{"formula": "α-quartz SiO2", "sg": "P3221", "case": "C on Si's site next to Ge on Si's site, charge +1, spin 1/2, about C1 symmetry, nucleus: O with 2 Si at 1.60 to 1.62 Å, 2.57 Å from the atom with the most spin", "xc": "DFT-HSE06", "oxygen-17 hyperfine interaction tensor eigenvalue closest to zero [MHz]": 6.94, "intermediate-magnitude principal value of the ¹⁷O hyperfine tensor [MHz]": 6.97, "¹⁷O principal hyperfine coupling constant (largest in magnitude) [MHz]": -22.4, "core spin-polarisation contribution to A_iso(¹⁷O) [MHz]": 7.90}